* Hf2SiGeTe8 (space group Pmmm): PET-OMat-S (machine-learned potential) (remark: without LO-TO splitting) top zone-centre optical mode 256 cm^-1